When a sheet of NiO is calculated with GGA-PBEsol, the magnetic moment per atom is 0.55 μ_B/atom.
Experiment gives unstrained BN (phase not stated) a band gap of 6.4 eV (300 K, indirect). When w-BN (+0.5% biaxial strain in the (10-10) plane) is calculated with HSE06+D3(BJ), the computed energy gap is 6.51 eV.
We ran LDA on an isolated sheet of SnBiSbTe4 (remark: doubtful: it includes the strain energy of another functional's geometry) and found that its ΔEf is -0.12 eV per atom.
When tetragonal Ba4PbTi5O15 [P4/mmm, no. 123] (-0.5% uniaxial strain along [110]) is calculated with GGA-PBE, the me* is 0.64 m_e.
We ran GGA-PBEsol on PbCaF4 [R-3m] and found that its static dielectric constant ε0 is 15.4.
As measured, PdS (P42/m) at ambient pressure has a band gap of 1.6 eV. We ran LAK on vysotskite (PdS) [P42/m, no. 84] (at 6 GPa) and found that its computed lowest direct band-gap energy E_dir is 0.423 eV.
When tetragonal Cu2MnZrF8 [I-4, no. 82] is calculated with r²SCAN, the magnetic moment per atom is 0.42 μ_B/atom.
We ran GGA-PBE on tetragonal ordered Sc0.5In0.5N [P4/mmm, no. 123] and found that its me* is 0.12 m_e.
When defect chalcopyrite CdGa2Se4 (-2% biaxial strain in the (001) plane) is calculated with LDA, the direction-averaged hole mass mh (harmonic mean) is 0.273 m_e.
We ran GGA-PBE on orthorhombic PdAu [Imm2, no. 44] and found that its E − E(P4/nmm ordering) is -24.67 meV atom⁻¹.
When trigonal ordered Cd0.5Hg0.5Se [P3m1, no. 156] (+0.75% uniaxial strain along [1-100]) is calculated with PET-OMat-S (machine-learned potential), the minimum optical phonon frequency ω_min at the Γ point (imaginary modes negative) is 28.24 cm⁻¹.
We ran GGA-PBEsol on rhombohedral ordered Mg0.5Zn0.5Se [R3m, no. 160] and found that its unit-cell parameter a is 4.082 angstrom, its c-axis lattice parameter is 20.13 angstrom, its crystallographic density Dx is 4.247 g/cc and its mean distance to the closest neighbouring atom is 2.472 angstrom.
We ran PBE+rVV10L on tetragonal Ba2TaZrO6 [P4/mmm, no. 123] and found that its average DOS within approximately ±0.2 eV of the Fermi level is 0.195 states/eV per atom.
We ran PBE+D3(BJ) on W2Re2Se7Te [Pm] (+3% uniaxial strain along [100]) and found that its atomic volume is 20.7 Å^3/atom.
When monoclinic AlB3N4 [C2/m, no. 12] is calculated with LDA (remark: doubtful: it includes the strain energy of another functional's geometry), the ΔEf is -1.43 eV per atom.
We ran HSEsol on InGa2ScN4 [P3m1] (-0.5% uniaxial strain along [0001]) and found that its computed energy gap is 2.23 eV.